compound  space group  system  method  remark  near-Fermi-level density of states (DOS, window half-width ≈ 0.2 eV) [states/eV per atom]
Ta2Al  -  (101) film, about 10 Å thick  v2-sregTM  -  0.811
La₃Ru₂Cu₄  C2/m  -  r²SCAN+SOC  -  0.601
ZrAuGe2  P4/nmm  (100) surface, 13.6 Å film  PBEsol  -  0.573
Y₄Rh₂Au(101̄1) surface  R3̄m  4.1 Å thin film  r2SCAN  doubtful  1.007
NiIn₂(010) surface  Fddd  11.7 Å thin film  r2SCAN  -  0.443
Ta3V  Fm-3m  (110) surface, 4.5 Å film  LDA  -  1.479
Pt₂Zn₄AlSi  -  (11-20) film, ca. 10 Å thick, in the ordered crystal's own setting  r2SCAN  doubtful  0.244
LaCuIn₂  Cmcm  -  rMS-RPBEl  -  0.439
TaMo2C  P63/mmc  -  HSE03  -  0.616
AuCu₂NiSn₂(100) surface  C2/m  19.5 Å thin film  HSE06  -  0.299
TiSiSb  P4/nmm  -  SOGGA  -  0.463
TaVB₄  P6/mmm  -  LDA  -  0.402
VMo2  C2/m  (001) surface, 13.1 Å film  r2SCAN  -  0.670
TaCoNi₂(100) surface  I4̄m2  9.1 Å thin film  PBEsol  -  1.072
Co₃Zn₂Ge₂  -  (0001) film, ~13 Å thick, indexed on the ordered crystal's axes, outermost Zn replaced by Hg  PBEsol  -  0.706
ScAu₂Zn₂Ga(112̄0) surface  P3̄m1  8.9 Å thin film  r2SCAN  -  0.364